Calculated properties

* Ta2MnVPt4 [Cmmm]: OFR2 (remark: doubtful: it includes the strain energy of another functional's geometry) excess enthalpy over a mechanical mixture of I4/mmm TaMnPt2 and I4/mmm TaVPt2 11.79 meV per atom